{"compound": "Na2CdO2", "space_group": "Iba2", "method": "r2SCAN", "formation energy per atom [eV atom⁻¹]": -1.30}
{"compound": "Cs3CoF6", "space_group": "I4/m", "system": "element: Co", "method": "PBEsol+U+V (U and V by linear response)", "PBEsol+U+V max. site moment [Bohr magnetons]": 3.04}
{"compound": "CoBrCl", "space_group": "I212121", "method": "r2SCAN+U", "magnetic moment [Bohr magnetons per atom]": 0.00}
{"compound": "NaLiS", "space_group": "P213", "method": "HSE06", "calculated direct gap E_g^dir [eV]": 3.92}
{"compound": "TlFe2F7", "space_group": "Ima2", "method": "r2SCAN+U", "formation energy per atom [eV atom⁻¹]": -2.52}
{"compound": "Zr2SBr2", "space_group": "R3m", "method": "r2SCAN+rVV10", "volume per atom [Å³/atom]": 21.9}
{"compound": "NdH(BH4)2", "space_group": "Cm", "method": "r2SCAN", "remark": "4f moments left out", "magnetic moment [Bohr magnetons per atom]": 0.00}
{"compound": "Fe2MnAl", "space_group": "I4/mmm", "method": "r2SCAN", "theoretical density [g/cm^3]": 6.35, "ΔE vs. competing phases [meV per atom]": 79, "cohesive energy E_c [eV atom⁻¹]": 4.14, "electronic DOS g(E_F) [per eV per atom]": 0.73}
{"compound": "K2ScIO6", "space_group": "Fm-3m", "method": "PBE", "formation energy per atom [eV atom⁻¹]": -1.60}
{"compound": "BaCa2P2", "space_group": "P-3m1", "method": "r2SCAN", "theoretical density [g/cm^3]": 3.00, "ΔE vs. competing phases [meV per atom]": -39, "cohesive energy E_c [eV atom⁻¹]": 3.95}
{"compound": "Cs2LiMoF5", "space_group": "P4/mmm", "method": "r2SCAN+U", "theoretical density [g/cm^3]": 4.58, "ΔE vs. competing phases [meV per atom]": 165}
{"compound": "BaCoS2", "space_group": "I-42d", "method": "r2SCAN", "calculated VBM–CBM gap [eV]": 1.02}
{"compound": "ScTi2Al", "space_group": "I4/mmm", "method": "PBE", "largest atomic magnetic moment [Bohr magnetons]": 0.22, "magnetization [T]": 0.10, "modulus of the electron spin polarization P(E_F) [%]": 6, "energy by which FM order is favored over the best competing order [meV per magnetic atom]": 2}
{"compound": "Ba2CuF6", "space_group": "Cmce", "method": "r2SCAN", "calculated VBM–CBM gap [eV]": 1.65}
{"compound": "NiMo2O7", "space_group": "P21", "method": "r2SCAN", "largest atomic magnetic moment [Bohr magnetons]": 1.58, "magnetization [T]": 0.00, "energy by which FM order is favored over the best competing order [meV per magnetic atom]": -1}
{"compound": "LuGaAl", "space_group": "P-6m2", "method": "r2SCAN", "incompressibility [GPa]": 86}
{"compound": "NaLa2Cu3P3", "space_group": "P63/mcm", "method": "r2SCAN", "theoretical density [g/cm^3]": 5.51, "ΔE vs. competing phases [meV per atom]": 50, "cohesive energy E_c [eV atom⁻¹]": 4.33, "electronic DOS g(E_F) [per eV per atom]": 0.51}
{"compound": "Er4InSb5", "space_group": "R-3m", "method": "r2SCAN", "volume per atom [Å³/atom]": 28.9}
{"compound": "Na2PdSb2", "space_group": "Cmcm", "method": "HSEsol", "magnetic moment [Bohr magnetons per atom]": 0.00}
{"compound": "TaNI2", "space_group": "Imm2", "method": "r2SCAN+rVV10", "magnetic moment [Bohr magnetons per atom]": 0.00}
{"compound": "Cs6TlTe2", "space_group": "Immm", "method": "PBE", "largest atomic magnetic moment [Bohr magnetons]": 0.94, "magnetization [T]": 0.00, "energy by which FM order is favored over the best competing order [meV per magnetic atom]": -107}
{"compound": "1T-TiSeS", "method": "r2SCAN+rVV10", "formation energy per atom [eV atom⁻¹]": -1.41}
{"compound": "ordered CsTe0.5S1.5", "space_group": "Pnma", "method": "r2SCANh", "magnetic moment [Bohr magnetons per atom]": 0.00}
{"compound": "HgMnTe", "space_group": "P4/nmm", "method": "r2SCAN", "magnetic moment [Bohr magnetons per atom]": 0.00}